crystal & symmetry & system & theory & remark & result \\
\hline
NiSi & Pnma & Rh migration by the vacancy mechanism, on Ni's site, paired with a vacancy of Ni, axes b < a < c & optB86b-vdW on r2SCAN geometries & not checked against measurements & Eb(solute–vacancy), with Eb > 0 for attraction 0.04 eV \\
rearranged hexagonal La2O3(0001) surface, hydroxylated with OH groups, with 5.0 Br/nm² substituted one-for-one for OH & - & 1.20 nm^2 surface supercell & RPBE//r2SCAN+rVV10 & a rebuilt layer, which a real surface needn't reach & change in vacuum level on surface modification, aligned to the potential in the slab interior 2.35 eV \\
indium zinc oxide (amorphous, 5 In per 1 Zn) & - & O atom (bonded to 1 In and 2 Zn; 3.14 Å from the defect) at an O vacancy with one H 3.4 Å away (charge -1; as H on metal; the missing O was bonded to 3 In and 1 Zn; the metals nearest to the vacant site are In at 1.7 Å, In at 2.0 Å, In at 2.4 Å, In at 2.5 Å and Zn at 3.7 Å) & r2SCAN meta-GGA & not checked against measurements; a learned potential made the glass; the structure isn't a minimum in HSE06; it may ionize in a larger cell; metals trap two of the electrons, and in HSE06 such forms are almost never as stable as charge +1; without the cell's charged background, about 0.2 eV higher per unit of positive charge; with the core hole its sign may differ & O 1s XPS binding energy shift (initial-state approximation) referenced to the mean of all O sites in the defect-free film 0.06 eV; defect-induced initial-state shift in the O 1s binding energy of the same atom 0.36 eV \\
Tl-substituted InGaZnO4 (R3m, 25% of the Zn sublattice, 3.1×10²¹ cm⁻³) & - & crystalline, Ga and Zn in distinct layers, ordered neutral dopants, lattice constants fixed at pristine r2SCAN values, SOC neglected & r2SCAN meta-GGA & not checked against measurements; its carriers are neither clearly free nor bound & shift of the lowest split CBM level upon doping -0.596 eV; Bloch spectral weight of the lowest-lying level of the split CB edge 85 %; shift of the second-lowest split CBM level upon doping 1.897 eV; spectral weight of the second-lowest sublevel of the split CBM 13 % \\
α-cristobalite SiO2(101) with a single-silanol density of 4.9 nm⁻² & - & reaction La-O-H* + Sn(NMe2)4 → La-O-Sn(NMe2)3* + HNMe2 (next cycle's ligand exchange; following O-H* + LaCp3 → O-La(C5H5)2* + CpH and then O-La(C5H5)2* + H2O → O-La(C5H5)(OH)* + CpH and then O-La(C5H5)(OH)* + H2O → O-La(OH)2* + CpH; the grafted La is bonded to two O and two OH of the surface), slab area 1.63 nm² per cell & r2SCAN+rVV10 & the reference surface relaxed to a lower form; the starting fragment isn't quite the equation's & top of the slab's occupied states referenced to vacuum before the step -6.93 eV; lowest unoccupied orbital energy of the unreacted slab on the vacuum scale -1.27 eV; transition-state shift in the cell's outward dipole with respect to the surface before the reaction step 0.59 e Å \\
a-InGaZnO4 functionalized with OH at 6.9 groups/nm² & - & C atom (bonded to 2 H, C and Zn; one of 2 alike) of intact adsorbed ZnEt2, adsorbed at a surface density of 0.43 × 10¹⁴ per cm² & PBEsol ΔSCF on r2SCAN+rVV10 geometries & its lab check passed, but had no case like this; one small patch, and a learned potential made the glass; the surface is metastable, as it has a lower form & BE(C 1s) relative to E_vac of the surface prior to adsorption (single-line experimental calibration) 288.29 eV \\
Si32P4O74 supercell representing PSG with Si/P = 8 & - & reaction P=O + H2 → P(H)-OH of one molecule with one P=O bond, at one 1.46 Å bond picked for a low transition state, with the attacked P bonded to 4 O, and the double bond's O to 1 P, in the product & r2SCAN+rVV10 & the glass is a bond-switching model & distance from the attacked P to the double bond's O 1.70 Å; r(P_attacked–H_mol) for the molecule's attacking atom 1.40 Å; H···H distance (attacking atom of the molecule to transferred atom) 2.18 Å; distance from the double bond's O to the transferred H 0.97 Å \\
wurtzite aluminium nitride & P6_3mc & complex formed by a beryllium atom occupying an aluminum lattice site and a carbon atom occupying a nitrogen lattice site (Be_Al–C_N), lowest-energy structure taken separately for each charge & HSE06 hybrid DFT & not checked against measurements & relaxation volume at charge -1, Fermi level at the top of the valence band 0.6 Å^3; ΔV_rel (q = -1, EF = EC) -6.4 Å^3; formation energy shift per percent of tensile biaxial (001) strain, q = -1, at EF = EV -133 meV/%; rate of change of formation energy with axial tensile strain, stress applied along [100] only, charge -1, electron chemical potential at the valence band maximum -47 meV/% \\
oxygen vacancy near the interface of (0001)-oriented GaN with HfO2 & - & a-HfO2/GaN(000-1) N-face, interface 2, 2.1 Å into the a-HfO2, site bonded to 3 Hf & r2SCAN meta-GGA & one site in one model; a lower structure may be missing; the same calculation in HSE06 missed its lab check & Et − Ev (+2/+1), GaN 1.91 eV \\
β-ZrF4(-111) surface & - & ligand transfer F* + Hhfac → hfac* + HF, which hands hfac to a top Zr atom (originally bonded to 6 F), 1.80 nm^2 surface supercell & ωB97M-V//r2SCAN+rVV10 & r2SCAN+rVV10 missed its lab check on barriers; the barrier may be largely the molecule's release from another site & energy barrier from the adsorbed state 0.93 eV; ETS − E_separated reactants -0.12 eV; backward barrier from the adsorbed product state 0.18 eV; maximum energy climb along the path through desorption, from any state to a later one 0.93 eV \\
single cobalt adatom on copper (110) subjected to 1.5% in-plane biaxial compression & - & - & r2SCAN+rVV10 & not checked against measurements & Ea for hopping along the fast-diffusion direction 0.306 eV; activation energy for adatom hopping in the second easiest direction 1.437 eV; Ea (exchange mechanism, adatom with surface atom) 0.333 eV \\
In-Ga-Zn oxide (amorphous, 1:4:1 metal atomic ratio) & - & Ga atom (with a share of the trapped electrons; neighbours O at 1.90, 1.93 and 1.96 Å; nearest metal Ga at 2.42 Å; 1.24 Å from the defect) at an O vacancy (charge 0; the missing O was bonded to 3 Ga; nearest metals Ga at 1.2 Å, Ga at 1.7 Å, Ga at 3.0 Å, Zn at 3.1 Å and Ga at 3.5 Å) & LAK ΔSCF on r2SCAN geometries & not checked against measurements; a learned potential made the glass & Ga 2p XPS binding energy shift vs. the mean over Ga atoms in the defect-free film -0.36 eV \\
bare (0001)-oriented cobalt surface & - & ordered monolayer of the phosphonic acid C6H6F9O3P (R-PO(OH)2 → RPO3H* + ½ H2, R = 1H,1H,2H,2H-perfluorohexyl), packing density 3.17 molecules/nm², 1 per supercell & rev-vdW-DF2 & - & number of gauche dihedrals in the tail chains 0 per cell; average number of molecule–surface bonds 2 per molecule; average length of the bonds between the molecule's oxygen and surface cobalt 2.00 Å \\
AbC/AbC-stacked SnSSe over ZrSe2 (Se, Sn and S planes from the bottom up) & - & site order bottom to top, uppercase = anion, coherently strained layers & r2SCAN+rVV10 & not checked against measurements & van der Waals gap (distance between facing atomic planes) 3.111 Å; electrostatic potential offset between vacuum plateaus (top minus bottom) -284.8 mV; frequency of the shearing vibration between rigid layers 16.3 1/cm; ω_LBM (rigid layers) 30.4 1/cm; Δne transferred from the lower to the upper layer 0.22 ×10¹² cm⁻² \\
Si2Cl6 adsorbate on a clean wurtzite ZnO(10-10) slab & - & non-dissociative adsorption, θ = 0.75 nm⁻² & r2SCAN+rVV10 & at best metastable, as a reacted form is lower in r2SCAN+rVV10 & closest bonding distance of adsorbate Cl to surface Zn 2.31 Å; closest bonding distance of adsorbate Si to surface O 1.67 Å; maximum change in Si–Cl bond length upon adsorption 0.338 Å; largest change in d(Si–Si) from the free to the adsorbed molecule 0.082 Å \\
amorphous In-Ga-Zn oxide (In:Ga:Zn = 2:3:1) & - & In atom (bonded to 5 O; 3.74 Å from the defect) at an O vacancy (charge +2; the missing O was bonded to 2 In, 1 Ga and 1 Zn; nearest metals In at 2.3 Å, In at 2.6 Å, Zn at 2.7 Å, Ga at 2.7 Å and In at 3.4 Å) & LAK on r2SCAN geometries & such values missed their lab check, which had only other elements; a learned potential made the glass & ¹¹⁵In NQCC (C_Q) 210 MHz \\
B (interstitial) at the MoSi2(110)∥SiC(111) coincidence interface (tetragonal MoSi2, Si-terminated 3C-SiC) & - & areal solute density 1/0.71 nm⁻², commensurate 4:9 surface cells, θ = 0.1°, ε(SiC) = -2%, -2.3% & r2SCAN meta-GGA & not checked against measurements; an idealized interface, with no sites tried inside the SiC; a lower, rearranged form isn't counted; includes a transfer of charge that parted faces wouldn't have & E_seg^FS, interstitial solute from bulk MoSi2 to the SiC fracture surface (negative = bound) -2.79 eV \\
bare AlN(11-20) & - & neutral S atom on N's site, slab area 1.07 nm² per cell & r2SCAN+rVV10 & the reference has a trapped carrier, so it depends on that one's depth & mean length of the S atom's bonds to the host (in the top atomic layer) 2.32 Å; mean length of the S atom's bonds to the host (in the second atomic layer) 2.28 Å; mean length of the S atom's bonds to the host (in the third atomic layer) 2.25 Å; mean length of the S atom's bonds to the host (in the fourth atomic layer) 2.23 Å; mean length of the S atom's bonds to the host (in the fifth atomic layer) 2.22 Å \\
gaseous GeMe3 & - & name: trimethylgermanium & binary-encounter-Bethe (BEB) theory on G0W0 levels//ωB97X-D3(BJ) & this method missed its lab check & maximum total ionisation cross section by electron impact 13.9 Å² \\
bare C54-TiSi2(001) & - & surface Ti atom (bonded to 8 Si, and to O and C of the adsorbate; level with the adsorbate-free surface's top heavy atom) beside intact adsorbed Mo(CO)6, coverage 0.64 per nm² & PBEsol ΔSCF on r2SCAN+rVV10 geometries & its lab check passed, but had no case like this; the thin slab distorts; the surface is metastable, as it has a lower form; at best metastable, as a reacted form is lower & Ti 2p3/2 binding energy shift relative to the substrate peak 0.52 eV \\
Mg/1T-PtSe2 monolayer (single adatom) & - & - & rev-vdW-DF2 & the same calculation in r2SCAN+rVV10 missed its lab check on metal adatoms & adatom adsorption energy E_ads (gas-phase atom as zero, negative if bound) -0.807 eV \\
wurtzite GaN & P63mc & Ca on Ga's site next to In on Ga's site, charge +1, spin 1, about Cs symmetry, nucleus: Ga with 4 N at 1.93 to 1.95 Å, 4.67 Å from the atom with the most spin, mean of 2 alike & PBEsol on HSE06 geometries & the isotropic part lacks core polarization & ⁶⁹Ga isotropic hyperfine coupling -6.80 MHz; anisotropic part (A∥ − a_iso)/2 of the ⁶⁹Ga hyperfine interaction 1.08 MHz \\
a rearranged form of bare β-Si3N4(0001), after replacing 2 N by 3 O at 5.3 places per nm² & - & 1.50 nm² cell & r2SCAN+rVV10 & a rebuilt layer, which a real surface needn't reach; the slab may be too thin & broken backbonds per supercell 2 \\
Ru/o-ZrO2/Ru stack in short circuit ((111)-oriented Pca2_1 film, (0001)-oriented metal) & - & 6 cation planes thick, hcp Ru strained to fit the film, abrupt single-domain model, polarization counted from cubic fluorite, with 1/2 O added for each outermost cation at its top interface, at the top electrode & RPBE on r2SCAN+rVV10 geometries & the same calculation in r2SCAN+rVV10 missed its lab check; includes any change in the interface's bonding & electron barrier change ΔΦn upon polarization switching (away from the electrode minus toward it) -0.10 eV \\